Computed values

Si13C (Imm2), at 10 GPa by r²SCAN -> longest Si bond length in the first coordination shell 2.305 Å, relative volume variation -7.933 %